## AuCaSi2 in P21/m
DFT (r2SCAN) results
electronic density of states N(EF) with SO coupling: 0.22 per eV per atom